Computed values

Calculations on KAlHf2O6 (space group Amm2) with GGA-PBE yield an electron effective mass of 0.50 m_e.
With TPSS, we obtain for O10 Ta3 V1 (space group Pm) (remark: doubtful) an electron effective mass of 1.50 m_e.
Calculations on Ge1 O8 Pb2 Si1 (space group Cmm2) with r²SCAN (remark: doubtful: the gap is so narrow that the bands may be inverted) yield an electron effective mass of 0.15 m_e.
In the lab, unstrained C (diamond, Fd-3m) shows an electron mass of 0.386 m_e (single crystal, conductivity, time-resolved cyclotron resonance). Calculations on diamond (carbon) (biaxial ε<sub>∥</sub> = -1.5%, (001) plane) with PBE+D4 yield an electron effective mass of 0.40 m_e.